{"formula": "reactant complex (RC) of the protolysis Hf(CH₃O)₄(g) + N₂H₄(g) → Hf(NH₂NH)(CH₃O)₃(g) + CH₃OH(g)", "case": "singlet", "xc": "PW6B95-D3(BJ)//ωB97X-D3(BJ)", "remark": "not checked against measurements", "enthalpy at 298 K relative to the separated reactants [kJ/mol]": -62.1}